Calculated properties

crystal	case	functional	remark	result
gas-phase electron-impact dissociative ionization e + NF2Br → NF2⁺ + Br + 2e	-	ωB97M-V//ωB97X-D3(BJ)	not checked against measurements	thermochemical threshold energy at 0 K 12.47 eV
splitting of CH3NH2* into CH3* and NH2* on the TaSi2(10-12) surface with silicon as the outermost layer	-	rev-vdW-DF2	-	C-N distance in the transition state (breaking bond) 2.32 Å; magnitude of the transition state's imaginary frequency (rigid slab) 518 cm-1; net Bader charge on the adsorbate in the transition state -0.53 e; zero-point correction to the forward barrier -0.22 eV
Ti(NMe2)4 adsorbed on bare Ru(0001)	molecular adsorption, coverage 0.99 nm⁻²	rev-vdW-DF2	the same calculation in r2SCAN+rVV10 missed its lab check	adsorption energy (negative if bound) -3.11 eV
gas-phase electron-impact dissociative ionization CH3CCl3 + e⁻ → Cl⁺ + CH3CCl2 + 2e⁻	parent molecule: 1,1,1-trichloroethane	r2SCAN-D4//ωB97X-D3(BJ)	-	thermochemical threshold energy at 0 K 15.96 eV
non-crystalline In–Ga–Zn oxide with [In]:[Ga]:[Zn] = 1:3:2	Ga atom (bonded to 4 O; 3.68 Å from the defect) at interstitial H (charge -1; as H on metal; nearest metals Ga at 1.6 Å, Ga at 2.5 Å, Zn at 2.8 Å, Zn at 2.9 Å and Zn at 3.4 Å)	HSE06 on r2SCAN geometries	such values missed their lab check; a learned potential made the glass; usually not the lowest form at this charge; includes a lasting rearrangement of the glass	quadrupole coupling C_Q of ⁷¹Ga 20.1 MHz
HfSiO4 in non-crystalline form	one H2O molecule, in the limiting constriction of one cell, whose centre lies 1.37 Å from the nearest atom of the undistorted network, shortest contact 1.70 Å for H···O	transition-state theory on r2SCAN+rVV10	not checked against measurements; a learned potential made the glass; bonds of the glass change; for the intact gas, which may also react with the glass; the barrier is only a lower bound for its path; uncertain by an order of magnitude or more; a real film may be far more permeable	log10 of the permeability in mol/(m s Pa) (that cell's, dilute gas, 200 °C) -20.1; log10 of the permeability in mol/(m s Pa) (that cell's, dilute gas, 400 °C) -18.8; log10 of the permeability in mol/(m s Pa) (that cell's, dilute gas, 900 °C) -17.4
the gas-phase reaction AuMe3(NMe3) → AuMe3 + NMe3	-	r2SCAN-D4//PBE0-D3(BJ)	this method missed its lab check	bond dissociation enthalpy at 298 K 114.9 kJ/mol
am-InGaZnO4	Zn atom (bonded to 4 O at 1.89 to 2.08 Å), undefected host, quenched structure no. 8	r²SCAN	such values missed their lab check; a learned potential made the glass	quadrupole coupling C_Q of ⁶⁷Zn 21.3 MHz; field-gradient asymmetry η 0.76